Simulation summary

compound; space group; theory; volume per atom [Å3/atom]
C7 Mo2 W5; Cm, #8; PBE; 10.5
BaSrTi2O6; Imm2; MACE-MPA-0 (machine-learned potential); 12.9